formula	symmetry	system	functional	remark	result
amorphous Ga2O3	-	Ga atom (neighbours O at 1.83, 1.84 and 1.85 Å; H at 1.61 Å; nearest metal Ga at 2.91 Å; 1.61 Å from the defect) at an O vacancy holding one H (charge +1; as H on metal; the missing O was bonded to 3 Ga; nearest metals Ga at 1.7 Å, Ga at 1.9 Å, Ga at 2.1 Å, Ga at 3.3 Å and Ga at 3.4 Å)	HSE06 on r²SCAN geometries	such values missed their lab check; a learned potential made the glass	⁷¹Ga quadrupolar coupling constant C_Q 7.1 MHz; EFG asymmetry parameter η 0.48
amorphous InGaZnO_x (In/Ga/Zn molar ratio 2/3/1)	-	Ga atom (bonded to 4 O; to 5 O without the defect; 2.36 Å from the defect) at an O vacancy (charge +2; the missing O was bonded to 1 In and 2 Ga; nearest metals Ga at 2.2 Å, In at 2.3 Å, Ga at 2.4 Å, Ga at 3.4 Å and Zn at 3.5 Å)	r2SCAN	such values missed their lab check; a learned potential made the glass	⁷¹Ga quadrupolar coupling constant C_Q 8.4 MHz; EFG asymmetry parameter η 0.68
WSi2 (tungsten disilicide)	#139	free-standing 0.78 nm thick (001) film, atomic layers: 6, termination: Si on W (both faces), unrelaxed first interlayer spacing: 1.29 Å, temperature: 300 K, current direction: [110]	RPBE on rescaled r²SCAN geometries	not checked against measurements	Sharvin conductance per unit width 6.15 G₀/nm; Sharvin conductance per unit area 0.605 ×10¹⁵ S/m²; ratio of ballistic conductance per cross-sectional area to that of the bulk 4.56; fraction of bulk conductivity at the same constant scattering time 2.72
AlSb (aluminum antimonide)	-	N(Sb) center	G₀W₀@r²SCAN + r²SCAN+rVV10 relaxation energies	a charge may not be stable; spin-orbit coupling matters here, and is left out; not converged with the cell's size; not checked against measurements	(-1/-2) level relative to the valence band maximum 1.82 eV
dissociation of adsorbed (CH3)3CN into adsorbed CH3C(CH2)(CH3)N and H on Mo(111)	-	-	harmonic transition-state theory on optB88-vdW//rev-vdW-DF2	the same calculation in rev-vdW-DF2 missed its lab check on barriers	200 °C forward rate constant, log10(k/s⁻¹) 6.3; 300 °C forward rate constant, log10(k/s⁻¹) 7.4; 400 °C forward rate constant, log10(k/s⁻¹) 8.1; common logarithm of the rate constant of the back reaction in s⁻¹ per site, at 300 °C and unit coverages 5.1
the gas-phase dissociative electron attachment e⁻ + Zr(O)H2 → Zr(O)H⁻ + H	-	-	B2GP-PLYP-D3(BJ)//ωB97X-D3(BJ)	not checked against measurements	0 K thermochemical threshold energy 1.73 eV
isolated K atom dissolved in a-SiOC (9% C, no H)	-	charge: +1, configurational average over supercells	r2SCAN	not checked against measurements; the glass is a bond-switching model; a lower path may be missing	diffusion barrier for 10 Å of travel starting at the global-minimum site 0.45 eV
NbNiTe5 (niobium nickel telluride)	#63	relaxed using the r2SCAN functional, a the shortest axis and c the longest	HSE06	without dispersion, so weakly bound layers or chains may lie too far apart	mean Fermi velocity vF 7.79 ×10⁵ m/s